First-principles data

r2SCAN+U run on CsK2Cu2F7 (I4/mmm) finished: volume = 15.3 Å³ per atom
r2SCAN+rVV10 run on KCuInCl5 (No. 15) finished: volume = 25.7 Å³ per atom